Simulation summary

silver bismuth selenide (AgBiSe$_2$) (P$\bar{3}$m1), temperature: 300, doping: 20; r2SCAN; complexity factor N$_v$*K* at an electron doping level of 10²⁰ cm⁻³ and T = 300 K 2.2; ratio of the maximum n-type power factor along the best axis to the worst-axis power factor at the same carrier concentration and 300 K 1.2; Fermi surface complexity factor at room temperature for a hole concentration of 10²⁰ cm⁻³ 11.1; peak σS² along the most favourable axis relative to σS² along the least favourable axis at equal p-type doping (300 K) 1.0
hafnium titanate (HfTiO$_4$) (I$\bar{4}$m2); r2SCAN; magnetic moment per atom 0.00 μB/atom
inverse Heusler TiFe$_2$Co; PBE; magnetic moment per atom 1.22 μB/atom
barium bismuth fluoride (BaBiF$_6$) (P1); r²SCAN+rVV10; ΔH$_f$ -3.06 eV/atom
cesium manganese fluoride (Cs$_2$MnF$_5$) (I4mm); r²SCAN+U (remark: the magnetic order is undecided); maximum local magnetic moment 3.20 μB; magnetisation μ$_{0M}$ 0.26 T; energy gain of the FM state over the most stable alternative spin configuration 0.0 meV per magnetic atom
lutetium hafnate (Lu$_2$Hf$_2$O$_7$) (C2/m); r2SCAN; magnetic moment per atom 0.00 μB/atom
lithium zinc iridium oxide Li4ZnIrO6 (C2, #5); HSE06; magnetic moment per atom 0.00 μB/atom
HgBe2O3 (Cmmm); DD-r²SCANH with spin-orbit coupling; calculated bandgap energy 3.49 eV